At the hybrid DFT (HSE06) level, N on O's site near the interface of amorphous Al2O3 on ZnO(11-20) (2.3 Å from interface 1 on the ZnO side) (remark: one site in one model; a metastable level; this method missed its lab check) shows an ε(+2/+1) − E_VBM, ZnO of 1.82 eV and an ε(+1/0) − E_VBM, ZnO of 1.00 eV.